Calculated properties

r²SCAN run on ScAl7N8 (Cm), Ce on Al's site, an ordered alloy, on the 2a site with 4 N neighbours at a mean 1.91 Å finished: Bader charge of the Ce atom in charge state +1 = 2.03 e, Bader charge of the Ce atom in charge state 0 = 1.78 e, Bader charge of the Ce atom in charge state -1 = 1.46 e